Simulation summary

We ran r2SCAN+D3(BJ) on Ge3H10Cl2N2O4 (P-1) and found that its electron band mass is 1.10 mₑ. When C10H8Cl2F2N2Pt (P-1) is calculated with LDA, the electron band mass is 2.35 mₑ. When the potassium sodium strontium chloride KNaSr2Cl6 (R3) (under biaxial strain of -0.8% in the (10-10) plane) is calculated with OFR2, the electron band mass is 0.45 mₑ. When the bismuth niobium oxide Bi3NbO7 (C2221) (under biaxial strain of +2.4% in the (010) plane) is calculated with r2SCAN, the electron band mass is 0.66 mₑ. We ran HSE06+D3 on C3ClN (P21/m) (at a pressure of 3 GPa) and found that its electron band mass is 0.93 mₑ. We ran PBEsol+D3(BJ) on SiO2 (C2/m) and found that its electron band mass is 0.43 mₑ. In the lab, SiO2 (amorphous) shows an electron mass of 0.5 m_e (film, tunnelling effective mass, thermally grown thin oxide, Fowler-Nordheim tunnelling). When the indium gallium aluminum nitride In2GaAlN4 (Imm2) (under biaxial strain of -1% in the (001) plane) is calculated with PBEsol, the electron band mass is 0.12 mₑ. When Al5B2P5As2 (Imm2) is calculated with AK13, the electron band mass is 0.43 mₑ.